Crystal, Symmetry, Case, Theory, Average volume per atom [A^3/atom]
cubic LuZr3N4, "Pm-3m, No. 221", -, LAK, 12.6
rhombohedral Ra2LaSbO6, "R-3, No. 148", +0.75% [11-20] uniaxial strain, GGA-PBEsol, 16.4
trigonal Si2CGe, "P3m1, No. 156", -, r2SCAN meta-GGA, 15.2
tetragonal AlTaGe, "P4/nmm, No. 129", -, r2SCAN meta-GGA, 17.5
tetragonal Ti2RuZn, "P4/mmm, No. 123", -, vdW-DF3-opt1, 14.6
orthorhombic GaAl3N3P, "Amm2, No. 38", under 1.5 GPa pressure, PET-OMat-S (machine-learned potential), 12.9
orthorhombic Mo2B3, "Imm2, No. 44", -, AM05, 9.5
monoclinic Ti2TaW5, "C2/m, No. 12", -, EAM (force field), 16.5
HfTiS4, P2/m, -, r2SCAN+D3(BJ), 21.0
orthorhombic In4AlPAs4, "Imm2, No. 44", -, SOGGA11, 27.0
rhombohedral GaIn4As3Sb2, "R3m, No. 160", -, GGA-PBEsol, 29.5
tetragonal Hf2ZrAgN, "P4/mmm, No. 123", -, r2SCAN-L, 17.4
monoclinic In2Al4Se3S3, "Cm, No. 8", -, PET-OMat-S+D3(BJ) (machine-learned potential), 24.8
rhombohedral BaPdInAl, "R3m, No. 160", -, GGA-PBEsol, 26.3
trigonal Cd6Se3Te2S, "P31m, No. 157", -, HSE06 hybrid DFT, 30.3
CoSb2-type IrN2, -, +0.75% [100] uniaxial strain, PET-OMat-S (machine-learned potential), 9.4